First-principles data

Within DFT-PBEsol, rhombohedral In3Sr (space group R-3m) is found to have a DOS near E_F (about ±0.2 eV) of 0.360 states/eV per atom, a mean Fermi velocity ⟨v_F⟩ of 7.550 10⁵ m/s, a shear modulus (VRH average) of 11.04 GPa, a polycrystalline Young's modulus (Hill) of 29.83 GPa, an elastic stiffness constant C11 of 60.39 GPa and an elastic stiffness constant C12 of 29.22 GPa.
trigonal AuCoIn3 (space group P3m1) (9 GPa) was studied in optB86b-vdW, where its DOS near E_F (about ±0.2 eV) equals 0.326 states/eV per atom.
Within DFT (LDA), tetragonal Co2LaZr (space group P4/mmm) is found to have a DOS near E_F (about ±0.2 eV) of 0.882 states/eV per atom.
Within SOGGA, tetragonal CCaGe (space group P4/nmm) is found to have a DOS near E_F (about ±0.2 eV) of 0.262 states/eV per atom, a directionally averaged bare plasma frequency of 2.568 eV, an intraband plasma energy for polarisation parallel to the basal plane of 2.505 eV, a bare c-axis plasma frequency ω_p,c of 2.690 eV, a ρ_0λ averaged over transport directions of 33.82 10⁻¹⁶ Ω m² and an ab-plane ρ × λ of 34.30 10⁻¹⁶ Ω m².
Within DFT (LDA), HfZrPtTe6 (space group Cm) is found to have a DOS near E_F (about ±0.2 eV) of 0.180 states/eV per atom.
trigonal In7Sn2 (space group P-31m) (-0.8% (11-20) biaxial strain) was studied in DFT (r2SCAN) (remark: doubtful), where its DOS near E_F (about ±0.2 eV) equals 0.439 states/eV per atom.
HfNiZn2 (space group F-43m) was studied in DFT (r2SCAN), where its DOS near E_F (about ±0.2 eV) equals 0.402 states/eV per atom and its mean Fermi velocity ⟨v_F⟩ equals 4.124 10⁵ m/s.
trigonal STeTi (space group P-3m1) was studied in SOGGA, where its DOS near E_F (about ±0.2 eV) equals 0.498 states/eV per atom.
tetragonal Pt2ScZn (space group I4/mmm) (-2.25% axial strain in the [100] direction) was studied in DFT (LDA), where its DOS near E_F (about ±0.2 eV) equals 0.291 states/eV per atom, its mean Fermi velocity ⟨v_F⟩ equals 7.333 10⁵ m/s, its E_strain equals 3.537 meV/atom and its uniaxial stress (+ tensile, − compressive) equals -3.054 GPa.
Within DFT-PBEsol, Au4GaAl3 (space group P4/mmm) (on the lattice of Rh4GaAl3) is found to have a DOS near E_F (about ±0.2 eV) of 0.294 states/eV per atom.
Ta3MoN4 (space group P-6m2) was studied in SOGGA11, where its DOS near E_F (about ±0.2 eV) equals 0.376 states/eV per atom.
Ti3PtZn2 (space group P4mm) was studied in DFT (r2SCAN), where its DOS near E_F (about ±0.2 eV) equals 0.522 states/eV per atom, its shear modulus (VRH average) equals 66.07 GPa, its polycrystalline Young's modulus (Hill) equals 171.7 GPa, its elastic stiffness constant C11 equals 185.3 GPa, its elastic stiffness constant C12 equals 133.2 GPa and its elastic stiffness constant C13 equals 115.2 GPa.
rhombohedral CoZn5 (space group R32) was studied in HISS, where its DOS near E_F (about ±0.2 eV) equals 0.218 states/eV per atom.
Within DFT-PBEsol, orthorhombic MoSi2Ti3 (space group Fmm2) (+1% axial strain in the [010] direction) is found to have a DOS near E_F (about ±0.2 eV) of 0.773 states/eV per atom, an E_strain of 1.374 meV/atom and a uniaxial stress (+ tensile, − compressive) of 2.845 GPa.
Within DFT (LDA), Ti2W3 (space group R-3m) is found to have a DOS near E_F (about ±0.2 eV) of 1.105 states/eV per atom.
cubic Au4MgSn (space group F-43m) was studied in HISS+SOC, where its DOS near E_F (about ±0.2 eV) equals 0.212 states/eV per atom.
cubic Ca3CuSr (space group Pm-3m) (at the lattice parameters of SrCa3Pt) was studied in hybrid DFT (HSE06) (remark: doubtful), where its DOS near E_F (about ±0.2 eV) equals 1.158 states/eV per atom.
rhombohedral C3Ta2VW (space group R3m) was studied in DFT (LDA), where its DOS near E_F (about ±0.2 eV) equals 0.434 states/eV per atom.
Si2Ge3C (space group Imm2) (+1% biaxial strain in the (001) plane, other dimensions held) was studied in MS-B86bl, where its DOS near E_F (about ±0.2 eV) equals 0.024 states/eV per atom, its E_strain equals 2.674 meV/atom and its mean in-plane stress (negative in compression) equals 2.336 GPa.
orthorhombic C3Ti2Zr (space group Immm) (at the lattice parameters of Ti2VC3) was studied in DFT (r2SCAN), where its DOS near E_F (about ±0.2 eV) equals 0.122 states/eV per atom, its directionally averaged bare plasma frequency equals 3.592 eV and its ρ_0λ averaged over transport directions equals 26.54 10⁻¹⁶ Ω m².
Within SCAN, rhombohedral ordered SnSi1.5Ge0.5C2 (space group R3m) (6 GPa) is found to have a DOS near E_F (about ±0.2 eV) of 0.102 states/eV per atom.
Within SOGGA, orthorhombic AlTiW (space group Fmm2) is found to have a DOS near E_F (about ±0.2 eV) of 0.828 states/eV per atom.
Within hybrid DFT (HSE06), cubic CrRu3 (space group Pm-3m) is found to have a DOS near E_F (about ±0.2 eV) of 0.666 states/eV per atom and a mean Fermi velocity ⟨v_F⟩ of 7.367 10⁵ m/s.
orthorhombic CoScZn (space group Imma) was studied in DFT-PBEsol, where its DOS near E_F (about ±0.2 eV) equals 0.697 states/eV per atom, its shear modulus (VRH average) equals 62.33 GPa, its polycrystalline Young's modulus (Hill) equals 161.6 GPa, its VRH Poisson's ratio equals 0.296, its isotropic aggregate V_P equals 5.724 km s⁻¹ and its aggregate shear-wave velocity V_S equals 3.082 km s⁻¹.